| Compound | Space group | Case | Method | Remark | Result |
|---|---|---|---|---|---|
| an extra La atom in hydrogenated amorphous silicon carbonitride (SiCN:H) with 39% H | - | charge 0, mean over cells' lowest sites | r2SCAN+rVV10 on r2SCAN geometries | not checked against measurements; the glass is a bond-switching model | solution energy with bulk lanthanum as the reference state -0.59 eV |
| amorphous InGaO_x (In/Ga = 2/1) | - | O atom (bonded to 3 In and 1 Ga; to 2 In and 1 Ga without the defect; 2.87 Å from the defect) at an O vacancy holding one H (charge -1; as H on metal; the missing O was bonded to 2 In and 1 Ga; nearest metals In at 1.6 Å, Ga at 1.8 Å, In at 2.2 Å, In at 3.5 Å and In at 3.5 Å) | LAK on r2SCAN geometries | such values missed their lab check; a learned potential made the glass; it may ionize in a larger cell; metals trap two of the electrons, and in HSE06 such forms are almost never as stable as charge +1 | ¹⁷O NMR quadrupolar coupling parameter C_Q -4.06 MHz |
| titanium aluminum nitride (Ti2AlN) | #194 | MAX-phase structure, in tension along [0001], other stresses relaxed | RPBE | not checked against measurements | nominal tensile strain at the stress maximum 20 % |
| the reactant complex of the gas-phase ligand exchange Nb((CH3)3CN)(N(CH3)2)3 + BCl3 → Nb((CH3)3CN)(N(CH3)2)2Cl + BCl2N(CH3)2 | - | singlet | PBE0-D3(BJ)//ωB97X-D3(BJ) | not checked against measurements | enthalpy minus the summed enthalpies of the isolated reactants, all at 298 K -169.2 kJ/mol |
| amorphous In2O3 | - | O atom (bonded to 4 In; 3.72 Å from the defect) at an O vacancy with one H 2.6 Å away (charge -1; as H on metal; the missing O was bonded to 4 In; the metals nearest to the vacant site are In at 1.8 Å, In at 2.1 Å, In at 2.3 Å, In at 3.0 Å and In at 3.9 Å) | r2SCAN | such values missed their lab check; a learned potential made the glass; it may ionize in a larger cell; metals trap two of the electrons, and in HSE06 such forms are almost never as stable as charge +1 | ¹⁷O NMR quadrupolar coupling parameter C_Q -1.78 MHz; ηQ 0.10 |
| clean (110)-oriented InP surface | - | Ti atom (in Cl3Ti; bonded to 3 Cl, and to P of the surface) of the adsorbed product of the step TiCl4 → TiCl3* + Cl*, coverage 0.68 per nm² | HSE06 ΔSCF on r2SCAN+rVV10 geometries | its lab check passed, but had no case like this; its calibration, in a metal, may not carry over; the product may have lower forms; less sure, as electrons probably drifted into a level that the hole pulls down; less sure for a transition metal in a compound | binding energy Eb of the titanium 2p3/2 level with respect to the vacuum level of the surface without adsorbates (calibrated to one measured line) 461.50 eV |
| HO2⁻ cleavage of the Si–N bond in Si(NH2)(OH)2–NH2 (Si3N4 cluster model) in aqueous solution, without O–O bond scission | - | 3 further explicit waters, etchant at 1 mol/L, an alternative to the lowest path found, associative path | PBE0-D3(BJ)/SMD//B3LYP-D4 | this method missed its lab check; ωB97M-V's Si-N barriers are far below those from measured etch rates | Gibbs free energy barrier at 25 °C (largest rise from the reactants or any preceding minimum) 37.8 kJ/mol |
| 4H-SiC(000-1) with all other sites capped by H | - | reaction H2O(g) → OH* + H* (dissociative adsorption) at two neighbouring top atoms (bare C and bare C), 0.98 nm² cell | transition-state theory on rev-vdW-DF2//r2SCAN+rVV10 | r2SCAN+rVV10 missed its lab check on barriers; a lower path may exist; a spin crossing wasn't calculated | log10 of the reaction rate per free site in s⁻¹ from the gas at 1 Torr and 1100 °C 2.3; log10 of the reaction rate per free site in s⁻¹ from the gas at 1 Torr and 1350 °C 2.6; log10 of the reaction rate per free site in s⁻¹ from the gas at 1 Torr and 1600 °C 2.8 |
| (101) surface of α-cristobalite SiO2 with 4.9 Q³ silanols/nm² | - | band of the symmetric C-H stretch of CH3 bonded to C (one mode per cell) at the reacting site after the step O-H* + SiMe3(OEt) → O-SiMe2(OEt)* + CH4, 1.6 nm² cell | rev-vdW-DF2 | not checked against measurements; the product may have lower forms | integrated IR absorption intensity per cell, polarised along the surface normal 0.3 km/mol |
| monoclinic ZrO2 | #14 | ruthenium-for-zirconium substitution, charge +2, spin 1, about C1 symmetry, nucleus: O with 1 Ru at 2.11 Å, 3 Zr at 2.22 to 2.32 Å and 2 O at 2.38 to 2.40 Å, 2.11 Å from the atom with the most spin | HSE06 | the ground state is unsure | atomic p spin population ρp (PAW sphere) -0.042 electrons |
| anatase TiO2 (I41/amd) containing 1.8×10²¹ cm⁻³ substitutional F on O sites (3.12% site fraction) | - | periodic array of neutral dopants, at the undoped r2SCAN lattice, no spin-orbit coupling | TASK on r2SCAN geometries | the same calculation in HSE06 missed its lab check | m*e,opt of the undoped host in the RBA at matched carrier density 1.13 m0; unscreened intraband plasma energy ħω_p of the dopant-free host with the Fermi level rigidly shifted to the same electron density 1.50 eV |
| bare NiSi(010), in the setting Pnma, whose b is the shortest axis | - | C atom (bonded to O and Ni, and to Si of the surface) of intact adsorbed Ni(CO)4, coverage 0.89 per nm² | r2SCAN ΔSCF on r2SCAN+rVV10 geometries | not checked against measurements; the thin slab distorts; the surface is metastable, as it has a lower form; partly dissociated, with a bond stretched by over 18%; at best metastable, as a reacted form is lower | C 1s BE shift (adsorbate-free surface WF added, ref. C bound to O and Ni in Ni(CO)4 gas) -3.69 eV; initial-state part of the C 1s shift (relative to C bonded to O and Ni in gaseous Ni(CO)4, after adding the adsorbate-free surface's work function) 0.21 eV; final-state (screening) part of the C 1s shift (relative to C bonded to O and Ni in gaseous Ni(CO)4, after adding the adsorbate-free surface's work function) -3.90 eV |
| reaction CoCp(CO)2* → Co(cyclo[CCHCHCHCH])(CO)2* + H* on Co/Si-terminated CoSi(100) precovered with 20.5 Co per nm² | - | 1.56 nm² cell | harmonic transition-state theory on optB88-vdW//rev-vdW-DF2 | the same calculation in rev-vdW-DF2 missed its lab check on clean surfaces' barriers; may be too fast, as any rise to the separated fragments isn't counted | log10 of the reaction probability per gas-surface collision at 300 °C 0.0 |
| zinc-blende GaP | - | silicon-for-gallium substitution paired with a gallium vacancy, charge -2, atom: P with 3 Ga at 2.31 to 2.32 Å, 2.1 Å from the defect | HSE06 ΔSCF on r2SCAN geometries | such values missed their lab check, which had only other elements; one k-point can split like atoms by about 0.3 eV | change in phosphorus 2p binding energy from its perfect-crystal value -1.44 eV |
| clean (100) surface of silicon with p(2×2) ordering of buckled dimers | - | Cl atom (in Cl2Si; bonded to Si; one of 2 alike) of the adsorbed product of the step SiCl3* → SiCl2* + Cl* (earlier: Si2Cl6 dissociates at its bond to SiCl3; SiCl3 = trichlorosilyl), coverage 0.85 per nm² | PBEsol ΔSCF on r2SCAN+rVV10 geometries | not checked against measurements; the product may have lower forms | Cl 2p3/2 XPS chemical shift referenced to the Cl atom bonded to Si in the free Si2Cl6 molecule -2.28 eV |
| a-InGaZnO (In:Ga:Zn = 1:4:1) | - | O atom (bonded to 1 In and 2 Ga; 3.91 Å from the defect) at an O vacancy (charge +2; the missing O was bonded to 2 Ga and 1 Zn; nearest metals Ga at 2.1 Å, Ga at 2.4 Å, Ga at 2.8 Å, Ga at 3.0 Å and Zn at 3.2 Å) | r2SCAN | such values missed their lab check; a learned potential made the glass | ¹⁷O NMR quadrupolar coupling parameter C_Q 4.65 MHz; ηQ 0.58 |